Calculated properties

| Compound | System | Theory | WBO(V–O, ligand phosphoryl) | V–O(oxo) WBI | Minimum vanadium–water Wiberg bond index | Maximum V–OH₂ Wiberg bond index |
|---|---|---|---|---|---|---|
| aqueous [VO(H2PO4)(H2O)4]⁺ | distorted octahedral, doublet, ligand bound by 1 phosphoryl O, protonated at phosphoryl O ×2; ligand, in any protonation state: phosphate | ωB97M-V/SMD//B3LYP-D4 with no outer waters | 0.48 | 2.14 | 0.14 | 0.36 |